DFT results

Calculations on SiS2 (I4/mcm) with HSE06 yield a heat of formation of 0.33 eV atom⁻¹. In experiments on SiS2 (Ibam), the formation enthalpy is -250.6 kJ/mol (298 K).